DFT results

Compound; Space group; Case; Functional; Result
Al5As2Sb3; R3m; -; DFT (r2SCAN); effective mass of electrons 0.19 mₑ
Cs2KRhCl6; Fm-3m; (110) surface, 14.9 Å film; hybrid DFT (HSE06); ionisation energy 6.6 eV